Relaxed structures from a DFT study of the aqueous cleavage of the Si-O bond of Si(OH)2-O in the ring Si(OH)2O(SiH2O) (a cluster model of strained SiO2) by H2PO4⁻; 3 further explicit waters

They can include metastable forms and fragments. Learned potentials proposed many of the starting structures.

The reactants' complex (12 H, 11 O, 1 P and 2 Si atoms, charge -1, singlet), relaxed in B3LYP-D4 in a continuum of water:
26
pbc="F F F"
O 0.121 -0.779 1.609
Si 0.084 -1.943 0.501
O -1.337 -2.161 -0.215
O 0.768 -3.356 1.102
Si 2.039 -3.288 -0.001
O 1.349 -1.883 -0.629
O -0.471 1.682 1.007
P -1.285 1.98 -0.232
O -0.935 3.517 -0.571
O -0.754 1.131 -1.464
O -2.769 1.782 -0.16
O 2.23 2.064 0.828
O 1.829 0.702 -1.538
O -3.472 -0.763 0.353
H -0.151 0.166 1.387
H -2.151 -1.619 0.034
H 3.351 -3.061 0.629
H 2.046 -4.409 -0.956
H -1.422 3.868 -1.336
H 0.252 1.009 -1.518
H 1.251 2.023 0.959
H 2.433 3.006 0.727
H 1.826 -0.243 -1.269
H 2.117 1.194 -0.731
H -3.251 0.195 0.188
H -3.698 -0.815 1.294

The products' complex (12 H, 11 O, 1 P and 2 Si atoms, charge -1, singlet), relaxed in B3LYP-D4 in a continuum of water:
26
pbc="F F F"
O -0.489 2.358 0.38
Si 0.825 1.4 0.38
O 2.236 2.209 0.277
O 0.896 0.591 1.777
Si 0.575 -0.778 2.629
O 0.171 -2.003 1.611
O 0.738 0.361 -0.895
P -0.35 -0.62 -1.566
O -1.208 -1.188 -0.456
O 0.56 -1.749 -2.205
O -1.052 0.106 -2.67
O -1.6 2.677 -2.005
O -2.729 0.57 1.085
O 1.874 -3.056 -0.318
H -0.906 2.57 -0.508
H 2.375 2.824 -0.459
H 1.794 -1.193 3.349
H -0.527 -0.469 3.565
H -0.441 -1.762 0.847
H 1.068 -2.294 -1.525
H -1.43 1.76 -2.349
H -1.109 3.268 -2.595
H -2.119 1.327 1.02
H -2.292 -0.106 0.52
H 1.352 -2.785 0.472
H 1.789 -4.021 -0.362

An intermediate (12 H, 11 O, 1 P and 2 Si atoms, charge -1, singlet), relaxed in B3LYP-D4 in a continuum of water:
26
pbc="F F F"
O -2.29 1.547 -0.782
Si -0.669 1.207 -0.615
O 0.142 1.792 0.733
O 0.2 0.407 -1.87
Si 0.62 1.794 -2.717
O -0.168 2.706 -1.615
O -0.906 -2.76 -0.314
P -0.521 -1.638 0.716
O -1.068 -0.29 0.2
O 1.057 -1.589 0.666
O -1.058 -1.988 2.063
O 1.835 0.289 2.283
O -0.367 -2.062 -2.748
O 0.149 -0.777 4.195
H -2.443 2.373 -1.263
H 0.516 2.671 0.573
H 0.052 1.804 -4.083
H 2.086 1.989 -2.777
H 1.264 0.942 1.814
H 1.458 -0.896 1.297
H 1.301 0.013 3.067
H 0.441 -2.484 -3.077
H -0.693 -2.55 -1.288
H -0.106 -1.133 -2.514
H -0.472 -0.142 4.583
H -0.358 -1.224 3.471
